Computed values

With r2SCAN, we obtain for Al1 Br2 I2 Na2 Pd5 in I4/mmm, tetragonal a V/N of 23.7 Å^3/atom.
With r2SCAN, we obtain for Ga4 Ni1 Tb1 in Cmcm, orthorhombic a V/N of 16.8 Å^3/atom.
With r2SCAN, we obtain for Ga6 Re5 Si6 W1 in Pmm2, orthorhombic a V/N of 13.7 Å^3/atom.
With r2SCAN, we obtain for Zr2Pt7Au in C2/m a V/N of 16.3 Å^3/atom.